Calculated properties

With r²SCAN, we obtain for polar orthorhombic (Pca21) HfO2 with Ca on 6.25% of the cation sites and Ta on 12.5% of the cation sites (stress-free, one quasi-random Hf26Ta4Ca2O64 cell, uniform polarization reversal with oxygen crossing the cation planes, through Pbcm) (remark: the same calculation in r2SCAN+rVV10 missed its lab check; real films switch at far lower fields) an ideal coercive field from the steepest point of the switching energy profile, forward of 19.3 MV/cm and an intrinsic switching field from the maximum slope of the energy path, backward of 22.7 MV/cm.
Calculations on the reaction chd* → cyclo[CH2CHCHCHCHCH]* + H* on Mo(110) precovered with 1.1 PhMe per nm² (1.75 nm² cell, chd: 1,3-cyclohexadiene) with harmonic transition-state theory on rev-vdW-DF2 (remark: this method missed its lab check on clean surfaces' barriers; any barrier to entering the layer is left out; may be too fast, as any rise to the separated fragments isn't counted) yield a log₁₀ of the reaction probability per gas-surface collision at 300 °C, without blocking by the layer of 0.0.
With r²SCAN, we obtain for InAs (F-43m) (in hydrostatic tension) an elastic strain energy per atom at an average linear strain of 12% of 433.6 meV/atom, an elastic strain energy per atom at an average linear strain of 14% of 551.7 meV/atom, an elastic strain energy per atom at an average linear strain of 16% of 674.4 meV/atom and an elastic strain energy per atom at an average linear strain of 18% of 799.7 meV/atom.
With rev-vdW-DF2 on rescaled r²SCAN+rVV10 geometries, we obtain for cleavage on the (0001) plane of WSe2 (P63/mmc) (2H polytype, cut between atomic planes 3.25 Å apart, with Se outermost on both sides) (remark: not checked against measurements) a relaxed W_sep (1×1 cell, total for the two surfaces) of 0.316 J/m^2, an unrelaxed work of separation (both surfaces combined) of 0.316 J/m^2 and a peak traction for rigid separation, estimated at the r2SCAN+rVV10 peak opening of 1.52 GPa.
Calculations on the aqueous cleavage of the Si-N bond of Si(OSi(OH)3)(OH)2-NHSiH3 (a cluster model of nitride with silica on it) by HF with H3PO4 (3 further explicit waters, etchant at 1 mol/L, its parts already together, associative path) with PBE0-D3(BJ)/SMD//B3LYP-D4 (remark: this method missed its lab check) yield a Gibbs energy change ΔG for forming the prereaction complex from the separated reactants at 25 °C of 2.7 kJ/mol, a ΔG of TS1 for Si-F bond formation at 25 °C with respect to the separate reactants of 21.0 kJ/mol, a free energy ΔG of the reaction intermediate referenced to infinitely separated reactants (adduct, 25 °C) of -18.1 kJ/mol, a ΔG‡(TS2) with respect to the separated reactants for Si–N bond scission at 25 °C of -11.4 kJ/mol and a Gibbs free energy of the product complex relative to the separated reactants at 25 °C of -62.9 kJ/mol.
With LC-ωPBE-D3(BJ)/SMD//B3LYP-D4 with no outer waters, we obtain for the aqueous-phase displacement of H2O from the [Fe(H2O)6]²⁺ ion by I⁻ to form [FeI(H2O)5]⁺ (remark: the same calculation in ωB97M-V/SMD missed its lab check; the method's mean absolute error on like measurements is 10.4 log units) a log10 of the association constant at 25 °C of 3.7.
With optB88-vdW//rev-vdW-DF2, we obtain for cyclo[CH2CH2CH2CHCH] on D0₂₃ ZrAl3(110) with Al termination (remark: the same calculation in rev-vdW-DF2 missed its lab check on binding energies) a ΔG_ads (harmonic approximation, 200 °C, 10 Pa) of 0.25 eV, a ΔG_ads (harmonic approximation, 300 °C, 10 Pa) of 0.52 eV and a ΔG_ads (harmonic approximation, 400 °C, 10 Pa) of 0.79 eV.
Calculations on an arsenic–magnesium defect pair (As_Ga–Mg_Ga) in GaAs (gallium arsenide) (charge +1, atom: Mg with 4 As at 2.52 to 2.59 Å, part of the defect) with HSE06 ΔSCF on r²SCAN geometries (remark: such values missed their lab check, which had only other elements; one k-point can split like atoms by about 0.3 eV; the frozen core may make Mg's shifts 10 to 20% too large) yield a Mg 2p XPS chemical shift vs. Mg on the Ga site (q = -1) of 0.55 eV.